{"compound": "gaseous V(SH)3", "system": "name: tris(sulfanyl)vanadium", "method": "ωB97M-V//ωB97X-D3(BJ)", "E(anion, optimized) − E(anion, neutral geometry) [eV]": -0.50}
{"compound": "gaseous CrO2", "system": "name: chromium dioxide", "method": "ωB97M-V//ωB97X-D3(BJ)", "E(anion, optimized) − E(anion, neutral geometry) [eV]": -0.14}
{"compound": "gaseous Cu(acac)2", "system": "name: bis(acetylacetonato)copper", "method": "ωB97M-V//ωB97X-D3(BJ)", "E(anion, optimized) − E(anion, neutral geometry) [eV]": -0.85}
{"compound": "gaseous NFCl", "system": "name: chlorofluoronitrogen", "method": "ωB97M-V//ωB97X-D3(BJ)", "remark": "a ground state's spin is unsure", "energy of the optimised anion (weakly bound fragments) relative to the anion at the neutral geometry [eV]": -0.44}
{"compound": "gaseous NbBr2", "system": "name: niobium dibromide", "method": "ωB97M-V//ωB97X-D3(BJ)", "remark": "a ground state's spin is unsure", "E(anion, optimized) − E(anion, neutral geometry) [eV]": -0.24}
{"compound": "gaseous CF2=CH", "system": "name: 2,2-difluorovinyl radical", "method": "ωB97M-V//ωB97X-D3(BJ)", "E(anion, optimized) − E(anion, neutral geometry) [eV]": -0.64}
{"compound": "gaseous CuF(NH2)", "system": "name: amidofluorocopper", "method": "ωB97M-V//ωB97X-D3(BJ)", "E(anion, optimized) − E(anion, neutral geometry) [eV]": -0.14}
{"compound": "gaseous hfac", "system": "name: the neutral radical of the hexafluoroacetylacetonato ligand", "method": "ωB97M-V//ωB97X-D3(BJ)", "E(anion, optimized) − E(anion, neutral geometry) [eV]": -0.33}
{"compound": "gaseous HfCl4(C2H4)", "system": "name: tetrachloro(ethylene)hafnium", "method": "ωB97M-V//ωB97X-D3(BJ)", "E(anion, optimized) − E(anion, neutral geometry) [eV]": -1.19}
{"compound": "gaseous RuI3", "system": "name: ruthenium triiodide", "method": "ωB97M-V//ωB97X-D3(BJ)", "E(anion, optimized) − E(anion, neutral geometry) [eV]": -0.67}
{"compound": "gaseous OsS", "system": "name: osmium monosulfide", "method": "ωB97M-V//ωB97X-D3(BJ)", "E(anion, optimized) − E(anion, neutral geometry) [eV]": -0.01}
{"compound": "gaseous MoS3", "system": "name: molybdenum trisulfide", "method": "ωB97M-V//ωB97X-D3(BJ)", "E(anion, optimized) − E(anion, neutral geometry) [eV]": -0.40}
{"compound": "gaseous RuF5", "system": "name: ruthenium pentafluoride", "method": "ωB97M-V//ωB97X-D3(BJ)", "remark": "a ground state's spin is unsure", "E(anion, optimized) − E(anion, neutral geometry) [eV]": -0.58}
{"compound": "gaseous WClBr2", "system": "name: dibromochlorotungsten", "method": "ωB97M-V//ωB97X-D3(BJ)", "E(anion, optimized) − E(anion, neutral geometry) [eV]": -0.58}
{"compound": "gaseous Rh(CO)(PF3)", "system": "name: carbonyl(trifluorophosphine)rhodium", "method": "ωB97M-V//ωB97X-D3(BJ)", "E(anion, optimized) − E(anion, neutral geometry) [eV]": -0.61}
{"compound": "gaseous IrI4", "system": "name: iridium tetraiodide", "method": "ωB97M-V//ωB97X-D3(BJ)", "remark": "a ground state's spin is unsure", "E(anion, optimized) − E(anion, neutral geometry) [eV]": -0.48}
{"compound": "gaseous Ti(SH)", "system": "name: (sulfanyl)titanium", "method": "ωB97M-V//ωB97X-D3(BJ)", "E(anion, optimized) − E(anion, neutral geometry) [eV]": -0.04}
{"compound": "gaseous Ir(iPr-amd)", "system": "name: (N,N'-diisopropylacetamidinato)iridium", "method": "ωB97M-V//ωB97X-D3(BJ)", "remark": "a ground state's spin is unsure", "energy of the rearranged anion minimum relative to the vertically formed anion [eV]": -0.33}
{"compound": "gaseous NiF(dmamp)", "system": "name: (1-dimethylamino-2-methyl-2-propoxo)fluoronickel", "method": "ωB97M-V//ωB97X-D3(BJ)", "E(anion, optimized) − E(anion, neutral geometry) [eV]": -0.26}
{"compound": "gaseous NiCl2(NMe3)", "system": "name: dichloro(trimethylamine)nickel", "method": "ωB97M-V//ωB97X-D3(BJ)", "E(anion, optimized) − E(anion, neutral geometry) [eV]": -0.17}
{"compound": "gaseous RuI2", "system": "name: ruthenium diiodide", "method": "ωB97M-V//ωB97X-D3(BJ)", "E(anion, optimized) − E(anion, neutral geometry) [eV]": -0.09}
{"compound": "gaseous Mo(C4H6)(CO)2", "system": "name: (butadiene)dicarbonylmolybdenum", "method": "ωB97M-V//ωB97X-D3(BJ)", "E(anion, optimized) − E(anion, neutral geometry) [eV]": -0.19}
{"compound": "gaseous CrOF4", "system": "name: tetrafluorooxochromium", "method": "ωB97M-V//ωB97X-D3(BJ)", "E(anion, optimized) − E(anion, neutral geometry) [eV]": -0.34}
{"compound": "gaseous MnO2Cl", "system": "name: chlorodioxomanganese", "method": "ωB97M-V//ωB97X-D3(BJ)", "remark": "a ground state's spin is unsure", "E(anion, optimized) − E(anion, neutral geometry) [eV]": -0.38}
{"compound": "gaseous Ru(CNMe)", "system": "name: (methyl isocyanide)ruthenium", "method": "ωB97M-V//ωB97X-D3(BJ)", "remark": "spin-contaminated", "E(anion, optimized) − E(anion, neutral geometry) [eV]": -0.36}
{"compound": "gaseous Zn(OMe)", "system": "name: methoxozinc", "method": "ωB97M-V//ωB97X-D3(BJ)", "E(anion, optimized) − E(anion, neutral geometry) [eV]": -0.14}
{"compound": "gaseous CoF(OH)", "system": "name: fluoro(hydroxo)cobalt", "method": "ωB97M-V//ωB97X-D3(BJ)", "E(anion, optimized) − E(anion, neutral geometry) [eV]": -0.10}
{"compound": "gaseous Ru(C2H4)", "system": "name: (ethylene)ruthenium", "method": "ωB97M-V//ωB97X-D3(BJ)", "remark": "spin-contaminated", "E(anion, optimized) − E(anion, neutral geometry) [eV]": 0.00}
{"compound": "gaseous Co(NH2)2", "system": "name: diamidocobalt", "method": "ωB97M-V//ωB97X-D3(BJ)", "remark": "not a one-electron transition, so may not be a spectrum's first strong band", "E(anion, optimized) − E(anion, neutral geometry) [eV]": -0.06}
{"compound": "gaseous TiCl3(NSi2H6)", "system": "name: trichloro(disilylamido)titanium", "method": "ωB97M-V//ωB97X-D3(BJ)", "E(anion, optimized) − E(anion, neutral geometry) [eV]": -0.67}
{"compound": "gaseous Rh(OAc)2", "system": "name: bis(acetato)rhodium", "method": "ωB97M-V//ωB97X-D3(BJ)", "E(anion, optimized) − E(anion, neutral geometry) [eV]": -0.12}
{"compound": "gaseous Co(NMe2)2", "system": "name: bis(dimethylamido)cobalt", "method": "ωB97M-V//ωB97X-D3(BJ)", "remark": "not a one-electron transition, so may not be a spectrum's first strong band", "E(anion, optimized) − E(anion, neutral geometry) [eV]": -0.04}